r2SCAN meta-GGA run on AgAu₃Sn₂ [Cmcm] finished: electrons per atom (filled shells, Sn 5p) = 2.7, band centre from the Fermi level (filled shells, Sn 5p) = -3.46 eV
r2SCAN+rVV10 run on kagome CsTi₃Bi₅ finished: electrons per atom (filled shells, Bi 6p) = 3.5, band centre from the Fermi level (filled shells, Bi 6p) = -2.54 eV
r2SCAN meta-GGA run on Ba₂RuH₆ [Fm-3m] finished: electrons per atom (filled shells, Ba 5p) = 6.0, band centre from the valence band top (filled shells, Ba 5p) = -12.43 eV, electrons per atom (filled shells, Ru 4d) = 7.7, band centre from the valence band top (filled shells, Ru 4d) = -1.00 eV, electrons per atom (filled shells, H 1s) = 1.3, band centre from the valence band top (filled shells, H 1s) = -2.86 eV
r2SCAN meta-GGA run on RbLi4Cu3F12 [Im-3] finished: electrons per atom (filled shells, Rb 4p) = 5.9, band centre from the Fermi level (filled shells, Rb 4p) = -7.78 eV, electrons per atom (filled shells, Cu 3d) = 8.9, band centre from the Fermi level (filled shells, Cu 3d) = -2.01 eV, electrons per atom (filled shells, F 2p) = 5.7, band centre from the Fermi level (filled shells, F 2p) = -3.32 eV